Within r2SCAN, As2Hf2Ni (space group No. 194) is found to have a ρλ product along the least favorable axis of 48.9 ×10⁻¹⁶ Ω m². Within r2SCAN, Ba2In7Sn (space group P-4m2) is found to have a ρλ product along the least favorable axis of 108 ×10⁻¹⁶ Ω m².